Calculations on Ru7Pt3 (Amm2, orthorhombic) (+1.2% uniaxial strain along [001]) with DFT (PBEsol) yield a unit-cell parameter a of 4.306 Å, a b-axis lattice constant of 2.706 Å, a unit-cell edge length c of 23.85 Å, a density of 15.45 g/cm^3, a mean distance to the closest neighbouring atom of 2.656 Å and a shortest Pt–neighbor distance in the first coordination shell of 2.654 Å.

With DFT (r2SCAN), we obtain for Ta2NbN3 (P-6, hexagonal) a formation energy of -1.38 eV atom⁻¹.

Calculations on HfZr4S10 (I4/m) with DFT (PBEsol) yield a DOS near E_F (about ±0.4 eV) of 0.264 states/eV per atom.

With PET-MAD-S 1.6 (machine-learned potential), we obtain for aluminium niobate (Imm2, orthorhombic) (+1% biaxial strain in the (001) plane) a mean atomic volume of 16.7 Å^3/atom.

With DFT (r2SCAN), we obtain for Ca2AlTaO6 (I4/m, tetragonal) (at 4 GPa) a calculated min. direct gap of 4.716 eV.

With DFT (r2SCAN), we obtain for ThHg2 (P63/mmc) (remark: without LO-TO splitting) an ω_max(Γ) of 131 cm-1.

Calculations on NbNiCo2 (P4/mmm) with DFT (PBEsol) yield a magnetic moment of 0.18 μB/atom.

With DFT (PBEsol), we obtain for K5Ag3 (P3m1, trigonal) (remark: doubtful: it includes the strain energy of another functional's geometry) a formation energy of 0.19 eV atom⁻¹.

Calculations on Sc4AlN5 (I4/mmm, tetragonal) (+2% uniaxial strain along [100]) with SevenNet-l3i5+D3(BJ) (machine-learned potential) yield a mean atomic volume of 10.8 Å^3/atom.

With DFT (PBE), we obtain for SiGeO4 (Cmmm, orthorhombic) a calculated min. direct gap of 2.706 eV.

Calculations on Mn2Pt3Ni3 (P4mm) (+3% uniaxial strain along [100]) with DFT (PBEsol) yield a unit-cell edge length c of 7.150 Å, a density of 14.07 g/cm^3, a mean distance to the closest neighbouring atom of 2.510 Å, a shortest Mn–neighbor distance in the first coordination shell of 2.451 Å, a maximum first-shell Mn–neighbour separation r_max of 2.784 Å and a mean transverse strain ε_trans of -1.080 %.

With PET-OMat-S (machine-learned potential), we obtain for Ti2PN (P4/mmm, tetragonal) an incompressibility of 182 GPa.

Calculations on AlBNP (P-6m2) (on the lattice of AlBNAs) with PBE+D3(BJ) yield a mean distance to the closest neighbouring atom of 1.878 Å and an avg. NN distance at the P site (3 neighbors) of 1.878 Å.

Calculations on Y3NbO7 (Cmmm, orthorhombic) with PW91 yield a mean atomic volume of 13.7 Å^3/atom.

Calculations on NiAs-type BiNi (P63/mmc) with DFT (PBEsol) yield a DOS near E_F (about ±0.2 eV) of 0.631 states/eV per atom.

Calculations on a 2D sheet of MnFeP2Se6 (on the lattice of MnFeP2S6) with DFT (PBEsol) yield a conduction band minimum below the vacuum level of 4.07 eV.

Calculations on BaLaBiI8 (C2) with PBEsol+D3(BJ) yield a CBM effective mass of 0.47 m_0.

With revPBE, we obtain for HfO2 (P42/nmc) (-3% biaxial strain in the (110) plane) a calculated min. direct gap of 4.638 eV. Measurements on unstrained HfO2 (phase not stated) find a smallest direct gap of 5.9 eV.

With DFT (LDA), we obtain for RbLiO8Br2 (R3m, rhombohedral) a CBM effective mass of 0.73 m_0.

With DFT (PBEsol), we obtain for GaAl7As4Sb4 (Cm, monoclinic) (-1.5% biaxial strain in the (100) plane) a m_h* (harmonic average over directions) of 0.205 m_0, a strain energy per atom of 5.141 meV per atom and an average in-plane stress (σ_xx + σ_yy)/2 (tensile > 0) of -2.135 GPa.

Calculations on CoIrPAs (Pmm2, orthorhombic) with DFT (r2SCAN) yield a DOS near E_F (about ±0.2 eV) of 0.560 states/eV per atom.

With hybrid DFT (HSE06), we obtain for tetragonal BaTiO3 (P4mm) (+1.5% biaxial strain in the (001) plane, other dimensions held) a calculated min. direct gap of 3.598 eV. Experimentally, unstrained BaTiO3 (tetragonal, P4mm) has a smallest direct gap of 3.05 eV (single crystal, 298 K, from k^2 extrapolation, optical absorption edge).

Calculations on NbZrO4 (P-4m2, tetragonal) (+2.4% biaxial strain in the (001) plane, other dimensions held) with DFT (PBE) yield a calculated E_gap of 0.00 eV.

Calculations on TiO2 (P42/nmc) with GW (G₀W₀@LDA) yield a calculated E_gap of 3.90 eV. Measurements on TiO2 (phase not stated) find a band gap of 3.2 eV (pure).